low-density a-InGaZnO<sub>4</sub> (ρ = 5.24 g/cm³), Zn atom (neighbours O at 1.91, 1.96 and 2.07 Å; H at 1.59 Å; nearest metal Zn at 2.85 Å; 1.59 Å from the defect) at an O vacancy holding one H (charge -1; as H on metal; the missing O was bonded to 1 Ga and 2 Zn; nearest metals Zn at 1.6 Å, Ga at 1.7 Å, Zn at 2.1 Å, Zn at 2.8 Å and Zn at 3.7 Å)
functional: LAK ΔSCF on r²SCAN geometries
remark: not checked against measurements; a learned potential made the glass; it may ionize in a larger cell; metals trap two of the electrons, and in HSE06 such forms are almost never as stable as charge +1; without the cell's charged background, about 0.2 eV higher per unit of positive charge
core-level Zn 2p binding-energy shift (relative to its element's mean in the defect-free film): -0.28 eV

amorphous HfO<sub>2</sub> film on amorphous InGa<sub>3</sub>Zn<sub>2</sub>O<sub>8</sub>, Zn atom (bonded to 4 O at 1.93 to 2.07 Å; 6.7 Å into the amorphous InGa3Zn2O8 from the interface) in a stack
functional: r²SCAN ΔSCF on HSE06 geometries
remark: atoms' shifts narrowly missed their lab check; one small model of the interface
core-level Zn 2p binding-energy shift (relative to the mean line inside the amorphous InGa3Zn2O8): 0.03 eV

ZnO, S<sub>O</sub>–S<sub>O</sub> complex, charge +2, atom: Zn with 2 O at 1.85 to 1.86 Å, 2 S at 2.38 Å and 1 Zn at 2.64 Å, 2.4 Å from the defect
functional: PBEsol ΔSCF on r²SCAN geometries
remark: such values missed their lab check, which had only other elements
core-level Zn 2p binding-energy shift (relative to the perfect crystal): 1.79 eV